First-principles data

Crystal, Space group, Theory, Result
As8BiGa31P24, "R3m, rhombohedral", r2SCANh, computed band gap 1.02 eV
AlCoO3, "C2/m, monoclinic", r²SCAN, bulk modulus 205 GPa
Fe2GeSiZr2 (10-11), "P-6, hexagonal", r²SCAN, surface energy 2.00 J/m2
KZn8GaAl10S24, P1, HSE06, computed band gap 4.02 eV
Mg3Co4ZnSnGe3, P4/nmm, r²SCAN, volume 15.5 Å³/atom
N4Si2Ti, "P63/mmc, hexagonal", r²SCAN, shear modulus 73 GPa; Young's modulus 177 GPa
GaMoO3, "C2/c, monoclinic", "r2SCAN+U, with HSE06's ε∞", static dielectric constant 8.3
BiF24P7Pt2 (10-14), "R3m, rhombohedral", r2SCAN+rVV10, surface energy 0.15 J/m2